{"compound": "HfTaSi2O8", "space_group": "C2/m", "system": "-1.5% biaxial strain in the (100) plane", "method": "r2SCAN", "remark": "doubtful", "DOS within ~0.4 eV of EF [states/eV per atom]": 0.079}
{"compound": "Cu2BiSbO4", "space_group": "P21/m", "method": "HSE06", "calculated E_gap [eV]": 1.26}
{"compound": "ordered MgSe0.5Te0.5", "space_group": "R3m", "method": "rev-vdW-DF2", "average electron effective mass [m_e]": 0.19}
{"compound": "Cr2S3 (chromium(III) sulfide)", "space_group": "R-3", "method": "MACE-MPA-0 (machine-learned potential)", "volume per atom [Å^3/atom]": 18.0}
{"compound": "GeBrI", "system": "sheet, +1.5% biaxial strain in its plane", "method": "PBE", "remark": "doubtful", "ionization energy [eV]": 6.38}
{"compound": "Na6SiTe", "space_group": "P-6m2", "method": "PBE", "DOS within ~0.2 eV of EF [states/eV per atom]": 0.228}
{"compound": "B2 IrAl", "system": "-2% uniaxial strain along [111]", "method": "PBE", "remark": "doubtful", "DOS within ~0.2 eV of EF [states/eV per atom]": 0.239}
{"compound": "TbZn2Ga", "space_group": "Fm-3m", "method": "MACE-MPA-0 (machine-learned potential)", "wavenumber of the lowest-lying optical phonon at the Brillouin zone centre (negative if imaginary) [1/cm]": 127.6}
{"compound": "ordered TiGe0.5Si1.5", "space_group": "C222", "method": "PBEsol", "DOS within ~0.4 eV of EF [states/eV per atom]": 0.364}
{"compound": "Na2TaNbO6", "space_group": "Pmm2", "method": "HSE06@PBE", "calculated E_gap [eV]": 3.87}
{"compound": "InGaAlN3", "space_group": "P3m1", "system": "+2.25% biaxial strain in the (0001) plane, other dimensions held", "method": "PBEsol", "average electron effective mass [m_e]": 0.12}
{"compound": "GaAl5P3As3", "space_group": "P3m1", "method": "PBEsol", "elastic tensor component C13 [GPa]": 41.17, "elastic tensor component C33 [GPa]": 154.2, "elastic tensor component C44 [GPa]": 38.03, "isotropic Poisson ratio (VRH)": 0.267, "Vickers hardness (empirical model) [GPa]": 6.536, "speed of sound (longitudinal, polycrystalline) [km/s]": 6.378}
{"compound": "PtGe2 (platinum digermanide)", "space_group": "P6/mmm", "method": "PET-OMat-S (machine-learned potential)", "formation energy from the elements [eV atom⁻¹]": 0.19}
{"compound": "Hf3Zr3CN5", "space_group": "Cm", "method": "PBE", "volume per atom [Å^3/atom]": 12.1}
{"compound": "ordered Ge0.125Si0.875", "space_group": "Amm2", "system": "+1% biaxial strain in the (100) plane", "method": "rSCAN", "hole effective mass (harmonic mean over directions) [m_e]": 0.200}
{"compound": "VMoTe4", "space_group": "P-6m2", "method": "rev-vdW-DF2", "formation energy from the elements [eV atom⁻¹]": -0.28}
{"compound": "VSSe", "system": "sheet", "method": "HSE06", "remark": "doubtful: the run may have ended in a false, metastable or unconverged electronic or spin state", "largest local magnetic moment (spin contribution) [μ_B]": 1.268}
{"compound": "Mn2SeTe", "space_group": "R-3m", "system": "on the lattice of Mn2STe", "method": "PBEsol", "average Fermi velocity [10⁵ m/s]": 2.121, "largest local magnetic moment (spin contribution) [μ_B]": 3.689}
{"compound": "Fe2CoPd", "space_group": "P4mm", "method": "PBE", "net magnetic moment μ [Bohr magnetons per atom]": 1.91}
{"compound": "PtPd3Ni2Si3", "space_group": "Amm2", "method": "optB88-vdW", "DOS within ~0.2 eV of EF [states/eV per atom]": 0.214}
{"compound": "Al2S3 (aluminum sulfide)", "space_group": "R3", "experimental value": "Al2S3 (wurtzite, P63mc): density = 2.55 g/cm³", "method": "PBEsol", "crystallographic density Dx [g/cc]": 2.384, "mean nearest-neighbour distance [Å]": 2.215, "cell length a [Å]": 6.335, "unit-cell parameter c [Å]": 18.05, "average distance from the S site to its first coordination shell [Å]": 2.293}
{"compound": "SnSi2Ge3", "space_group": "P3m1", "system": "+1% biaxial strain in the (0001) plane", "method": "r2SCAN", "volume per atom [Å^3/atom]": 24.0}
{"compound": "zinc-blende CdSe", "space_group": "F-43m", "system": "+3% uniaxial strain along [001]", "experimental value": "unstrained CdSe (zincblende, F-43m): zone-centre TO phonon = 169 cm⁻¹ (300 K)", "method": "revPBE+D3(BJ)", "remark": "without LO-TO splitting", "highest optical phonon frequency at Γ [1/cm]": 174}
{"compound": "MgLu2O4", "space_group": "I4/mmm", "system": "at 3 GPa", "method": "PBEsol", "calculated lowest direct bandgap [eV]": 3.541}